DFT results

compound, system, method, remark, result
amorphous indium gallium zinc oxide with an atomic ratio of In:Ga:Zn = 3:1:2, "Ga atom (bonded to 4 O at 1.84 to 1.89 Å), quenched sample no. 2, free of defects", HSE06 on r2SCAN geometries, such values missed their lab check; a learned potential made the glass, ⁷¹Ga NMR quadrupolar coupling parameter C_Q 28.4 MHz
ionizing electron collision that splits a free BaO molecule to give O + Ba⁺ + 2e, -, r2SCAN-D4//ωB97X-D3(BJ), not checked against measurements, 0 K thermochemical threshold energy 11.14 eV
methylated a-SiO₂ (SiOCH model) with 2.8 Si-CH₃ and 1.4 OH per nm², "reaction O-H* + MoCl5 → O-MoCl4* + HCl at a full inhibitor layer of bis(dimethylamino)dimethylsilane (bound by SiMe2(NMe2)2 + H* → SiC4H12N* + C2H7N; 0.7 per nm²), 1.45 nm² of surface per supercell", HSE06-D3(BJ)//r2SCAN+rVV10, not checked against measurements; one patch of a glass that a learned potential made; the slab may have a lower form, "adsorbed-product state energy with respect to the isolated reactants 0.62 eV; ΔE, separated reactants → separated products 0.85 eV"
"(100) face of germanium in the 2×1 reconstruction, with each dimer passivated by one OH and one H and OH confined to one side of the row", "etch step (*Ge)2(*GeH)Ge(OH) + HCl(g) → (*Ge)2(*GeH)GeCl + H2O(g) (HCl replacing OH), at the Ge that starts bonded to O at 1.80, Ge at 2.44, Ge at 2.45 and Ge at 2.52 Å, whose 1.80 Å bond breaks, 1.28 nm² cell", r2SCAN+rVV10, the saddle covers only a later part of the step; so low a frequency is only rough, lower bound on the magnitude of the TS imaginary frequency 77 cm-1
non-crystalline Si₃N₄ with 4.3 surface NH₂ and 4.3 surface NH per square nanometer, "reaction N-[C2H6ClSi]* + Hf(NMe2)4 → N-Hf(NMe2)3* + [C2H6ClSi]NMe2 (Hf(NMe2)4 = tetrakis(dimethylamido)hafnium) at a full inhibitor layer of dichlorodimethylsilane (bound by SiMe2Cl2 + H* → SiC2H6Cl* + HCl; 2.6 per nm²), less one molecule per cell,, surface cell area 1.16 nm², p = 10 Pa", transition-state theory on HSE06-D3(BJ)//r2SCAN+rVV10, not checked against measurements; a higher saddle may lie on the way; an unconfirmed saddle; its edge-sharing tetrahedra may be unusually reactive; one patch of a glass that a learned potential made; the slab has a lower form; with estimated vibrations, "log10 of the first-order rate constant for reaction of the adsorbed species, in s⁻¹, at 250 °C -20.9"
ZB indium phosphide, "In monovacancy (VIn), lowest-energy structure taken separately for each charge", hybrid DFT (HSE06), -, "relaxation volume for q = -2, E_F at the VBM -15.1 Å³; defect relaxation volume in charge state -2 at E_F = E_CBM -43.5 Å³; linear strain dependence of the formation energy under in-plane biaxial tension on (001), defect charge -2, Fermi level pinned at the valence band edge 61 meV/%; rate of change of the formation energy with uniaxial-stress tensile strain along [110], q = -2, Fermi energy at the valence band edge, lowest value over orientations 18 meV/%; formation energy change per unit tensile strain under [110] uniaxial stress, highest value over orientations, q = -2, E_F at the valence band maximum 42 meV/%"
polar orthorhombic (Pca21) Hf₀.₅Zr₀.₅O₂ with La on 6.25% of the cation sites and P on 6.25% of the cation sites, "fully relaxed (zero stress), one Hf₁₄Zr₁₄La₂P₂O₆₄ SQS realization, single ferroelectric domain, Voigt axes 1 ∥ long lattice vector and 3 ∥ P counted from fluorite", hybrid DFT (HSE06), not checked against measurements; the polar phase is strongly distorted; a more distorted form of the stress-free polar phase is lower; functionals disagree widely, stress-form piezoelectric constant (e33) 0.58 C/m2
gaseous CoO(OH)⁺, "quartet, cation of: hydroxooxocobalt", B2GP-PLYP-D3(BJ)//ωB97X-D3(BJ), "the doublet is spin-contaminated, so the true gap may differ much; a ground state's spin is unsure", E_elec(S = 1/2) − E_elec(S = 3/2) 0.54 eV
cubic diamond (carbon), "complex formed by a C interstitial and a C interstitial (Cᵢ–Cᵢ), lowest-energy structure taken separately for each charge", DD-r2SCAN, -, "P_min (q = +1, E_F at VBM), lowest principal value of the elastic dipole tensor P_ij (P > 0 for expansion) 19.1 eV; median eigenvalue of P_ij for q = +1 and E_F = E_v (positive = lattice expansion) 22.5 eV; maximum principal elastic dipole, charge +1, E_F − E_VBM = 0 (positive for expansion) 124.2 eV"
bare Pt(111), "C atom (in C8H10O2Ru; bonded to 2 H, C and Ru; one of 2 alike) of the adsorbed product of the step Ru(dmbd)(CO)3 → Ru(dmbd)(CO)2* + CO* (dmbd = 2,3-dimethylbutadiene), coverage 0.94 per nm²", PBEsol ΔSCF on r2SCAN+rVV10 geometries, not checked against measurements; the program warned about the relaxation's electronic state; the product may have lower forms, "core-level C 1s binding-energy shift (relative to C bonded to 2 H, C and Ru in gaseous Ru(dmbd)(CO)3, after adding the adsorbate-free surface's work function) -0.72 eV"
a-InGaZnO₄ model prepared by cooling at 270 K/ps, "In atom (bonded to 6 O; 3.54 Å from the defect) at interstitial H (charge -1; as a hydroxyl; nearest metals Zn at 2.6 Å, In at 2.7 Å, In at 2.7 Å, In at 2.7 Å and In at 2.9 Å)", LAK on r2SCAN geometries, "such values missed their lab check, which had only other elements; a learned potential made the glass; it may ionize in a larger cell; metals trap two of the electrons, and in HSE06 such forms are almost never as stable as charge +1", ¹¹⁵In quadrupole coupling C_Q (eQV_zz/h) -96 MHz
a free-standing (110) film of 5 cation layers cut from zinc blende (F-43m) AlN, "indexed on a 4.4 × 4.4 × 4.4 Å cell, bare", HSE06 on r2SCAN+rVV10 geometries, not checked against measurements; the k-mesh can miss a band edge, ionisation energy (mean of both faces) 6.16 eV; electron affinity χ (two-surface average) 2.60 eV; computed E_gap (counting any surface states) 3.56 eV
bilayer of H-MoSTe (S-Mo-Te from the bottom) on MoSe2 in AbA AbA stacking, "stacking sequence read from the bottom up, capital letters denote anions, lattice-matched by strain", rev-vdW-DF2, not checked against measurements, dipole potential step (upper vacuum relative to lower vacuum) 1378.0 mV
Pt(CO)₂(NH₃)⁺ → CO⁺ + Pt(CO)(NH₃) (gas phase), -, ωB97M-V//ωB97X-D3(BJ), not checked against measurements, fragmentation energy at 0 K 7.50 eV
a-In-Ga-O (cation ratio In:Ga = 1:1), "In atom (bonded to 7 O at 2.12 to 2.56 Å), quenched sample no. 1, free of defects", DFT (r2SCAN), "such values missed their lab check, which had only other elements; a learned potential made the glass", ¹¹⁵In quadrupole coupling C_Q (eQV_zz/h) 112 MHz; EFG tensor asymmetry 0.83
w-indium nitride, Na on the In site (NaIn), DFT (r2SCAN), the spin is unsure, number of singly occupied orbitals in the 0 charge state 2; number of singly occupied orbitals in the -1 charge state 1
one Mg atom on free-standing pristine graphene, -, r2SCAN+rVV10, this method missed its lab check, "binding strength at the deepest site, measured from the isolated atom (positive if bound) 0.14 eV; ΔE_TS for atom permeation, referenced to the gas-phase atom 10.03 eV; most favourable site energy per Mg atom relative to bulk Mg 1.67 eV; energy change on moving one Mg atom from the bulk to the transition state for crossing the sheet 11.84 eV"
bare Cu(111), "C atom (bonded to 3 H and In; one of 3 alike) of intact adsorbed InMe3, coverage 1.14 per nm²", RPBE ΔSCF on r2SCAN+rVV10 geometries, "not checked against measurements; at best metastable, as a reacted form is lower", "E_B(C 1s) + Φ(adsorbate-free surface) − E_B(C 1s, C bonded to 3 H and In in gas-phase InMe3) -2.04 eV"
anion-substituted WZ GaN ([As] = 8.33% of anions), "Ga₄₈N₄₄As₄ supercell, cell shape and volume relaxed to zero stress", DFT (r2SCAN), not checked against measurements, clamped static relative permittivity perpendicular to the c axis 10.51; ε_33^S (static) 12.11
"vacancy-compensated Sr-doped HfO₂ (monoclinic, P21/c) with 3.12% Sr on cation sites and 1.56% vacancies on O sites", "epitaxial constraint: polar phase (001), biaxial strain 0%, orientation of lowest energy for this phase, 1 SQS, Hf₃₁SrO₆₃", DFT (PBEsol), not checked against measurements, relative energy with respect to the ferroelectric Pca2_1 film -40.9 meV per formula unit
the reaction Rh(C2H4)2(acac)(g) + 9 O2(g) → Rh(s) + 9 CO2(g) + 11/2 H2(g) + 2 H2O(g), acac: acetylacetonate, CCSD(T) with measured sublimation enthalpies, -, "change in enthalpy on reaction, ΔH, at 298 K -39.28 eV"
"Mg-doped, O-deficient anatase TiO₂ (1 Mg_Ti + 1 V_O in 12 f.u.)", "lowest-energy configuration found, relaxed to zero stress, space group P1, parent anatase axes with a ≤ b, single domain at 0 K and constant strain", r2SCAN+rVV10 with PBEsol's Born charges and ε∞, this method missed its lab check, mean zero-frequency dielectric permittivity ε(0) 35.2; static dielectric tensor component ε_aa 41.9; static relative permittivity along the b axis 40.9; c-axis static κ 22.8
gaseous BMe2(NHMe), name: dimethyl(methylamino)borane, binary-encounter-Bethe (BEB) theory on Hartree-Fock orbitals with an ωB97M-V threshold, not checked against measurements, total electron impact ionisation cross-section at 10 eV 0.0573 Å²; total electron impact ionisation cross-section at 12 eV 0.350 Å²; total electron impact ionisation cross-section at 15 eV 1.28 Å²; total electron impact ionisation cross-section at 20 eV 4.13 Å²; total electron impact ionisation cross-section at 30 eV 8.42 Å²; total electron impact ionisation cross-section at 50 eV 12.0 Å²
clean (110) surface of RuAl, "surface Ru atom (bonded to 6 Al and 4 Ru, and to Cl of the adsorbate; level with the adsorbate-free surface's top heavy atom; one of 3 alike) beside reacted WCl6 (split into Cl4W (on Al and Ru) and 2 × Cl (on Al and Ru)), adsorption density 1.00 nm⁻²", r2SCAN+rVV10, other products may be lower, smallest bonded Ru–Al distance 2.52 Å; distance from Ru to its farthest bonded Al neighbor 2.68 Å; lower end of the Ru–Ru bond-length range 2.89 Å; largest bond length d(Ru–Ru) 3.12 Å; bond length between surface Ru and adsorbate Cl 2.47 Å